{"formula": "Fm-3m Al(100)/Fm-3m PbS(100)", "xc": "r²SCAN+rVV10", "remark": "this method failed a lab check: work of separation", "work of separation [J/m2]": 0.692}
{"formula": "Pnnm Bi2O2S(110)/Fd-3m Ge(100) stack, coincidence cell 3", "xc": "r²SCAN+rVV10 with HSE06 band edges", "valence band offset ΔEv (positive if lower in the substrate) [eV]": -1.84, "conduction band offset ΔEc (positive if lower in the substrate) [eV]": -1.18}
{"formula": "a-HfO2–Cr interface", "xc": "r²SCAN", "remark": "a learned potential made the glass; this method failed a lab check: effective work function on HfO₂", "effective work function (EWF) [eV]": 3.88}
{"formula": "P63/m Si3N4(0001)/P-3m1 MgCl2(0001)", "xc": "r²SCAN+rVV10", "work of separation [J/m2]": 0.256, "minimum distance across the interface d_min [angstrom]": 3.20, "interfacial dipole [eV]": 0.538}
{"formula": "P63mc GaN(10-10) on Fm-3m MgS(100)", "xc": "r²SCAN+rVV10", "work of separation [J/m2]": 0.970, "minimum distance across the interface d_min [angstrom]": 2.13, "interfacial dipole [eV]": 0.490}
{"formula": "Fm-3m Ag(111) on P21/c ZnAs2(100)", "xc": "r²SCAN+rVV10", "minimum distance across the interface d_min [angstrom]": 2.55, "interfacial dipole [eV]": 0.303}
{"formula": "P-421m BaS3(001) on P4/nmm Ba2OTe(001)", "xc": "r²SCAN+rVV10 with HSE06 band edges", "valence band offset ΔEv (positive if lower in the substrate) [eV]": -1.38, "conduction band offset ΔEc (positive if lower in the substrate) [eV]": -1.35}
{"formula": "Pmna PdP2O6(010) on Pm-3m BaSnO3(100)", "xc": "r²SCAN+rVV10", "minimum distance across the interface d_min [angstrom]": 2.15}
{"formula": "Fm-3m Ag(111) on I41/a CaMoO4(101)", "xc": "r²SCAN+rVV10", "minimum distance across the interface d_min [angstrom]": 2.42, "interfacial dipole [eV]": 0.936}
{"formula": "Mg3Ru on amorphous ZrO2", "xc": "r²SCAN", "remark": "a learned potential made the glass; this method failed a lab check: effective work function on HfO₂", "effective work function (EWF) [eV]": 3.52}
{"formula": "a-ZrO2–Y interface", "xc": "r²SCAN with HSE06 band edges", "remark": "a learned potential made the glass; doubtful", "barrier height ΦBp [eV]": 4.34}
{"formula": "R-3m CuAlO2(01-12)/Fd-3m ZnRh2O4(110)", "xc": "r²SCAN+rVV10", "work of separation [J/m2]": 1.49, "minimum distance across the interface d_min [angstrom]": 1.81, "interfacial dipole [eV]": -0.529}
{"formula": "Pm-3m TbMg(110)/P4/mmm FePt(100), coincidence cell 4", "xc": "r²SCAN+rVV10", "work of separation [J/m2]": 4.41, "minimum distance across the interface d_min [angstrom]": 2.58, "interfacial contact potential [eV]": -1.06}
{"formula": "Fm-3m NdN(100) on R-3c Al2O3(11-23)", "xc": "r²SCAN+rVV10", "work of separation [J/m2]": 2.19, "minimum distance across the interface d_min [angstrom]": 1.83, "interfacial dipole [eV]": -0.780}
{"formula": "Fm-3m ThN(100) on P-3m1 Hf2N2S(01-11)", "xc": "r²SCAN+rVV10 with HSE06 band edges", "remark": "this method failed a lab check: a barrier's change between two metals on one substrate", "barrier height ΦBn [eV]": 0.0568, "barrier height ΦBp [eV]": 1.69}
{"formula": "Fm-3m K2S(110)/R-3c Cr2O3(01-12) stack", "xc": "r²SCAN+rVV10 with HSE06 band edges", "valence band offset ΔEv (positive if lower in the substrate) [eV]": 0.720, "conduction band offset ΔEc (positive if lower in the substrate) [eV]": -0.469}